Ag2CO3 [C2/m], on the lattice of Na2CO3 | mBJ (remark: doubtful) | directionally averaged hole effective mass (harmonic mean) 2.453 m_e
Rb₂Ni₄Zn₂O₇ (rubidium nickel zinc oxide) [P4₂/mnm] | r2SCAN | largest on-site spin moment 1.600 μ_B
Al₄GeO₈ [C2/m] | PBE | V/N 10.2 A^3/atom
Hf₂SiGeO₈ [P2/m] | SevenNet-0 (machine-learned potential) | enthalpy of formation -2.76 eV atom⁻¹